1. gaseous Ni(PH3), name: (phosphine)nickel: CCSD(T)//ωB97X-D3(BJ) (remark: not checked against measurements; a large triples correction) ionisation energy (vertical) 6.67 eV, first adiabatic ionization energy 6.53 eV